Calculated properties

Formula & Symmetry & System & Functional & Distance between the Ru-Ru neighbours that the load stretches most (at 0% tensile strain) [Å] & Distance between the Ru-Ru neighbours that the load stretches most (at 1% tensile strain) [Å] & Distance between the Ru-Ru neighbours that the load stretches most (at 2.5% tensile strain) [Å] & Distance between the Ru-Ru neighbours that the load stretches most (at 5% tensile strain) [Å] & Distance between the Ru-Ru neighbours that the load stretches most (at 7.5% tensile strain) [Å] & Distance between the Ru-Ru neighbours that the load stretches most (at 10% tensile strain) [Å] \\
\hline
ruthenium & P63/mmc, #194 & under a constant hydrostatic tension of 2 GPa, in tension along [2-1-10], other stresses relaxed, stress and strain counted from the hydrostatic state & r2SCAN & 2.710 & 2.737 & 2.778 & 2.845 & 2.913 & 2.981 \\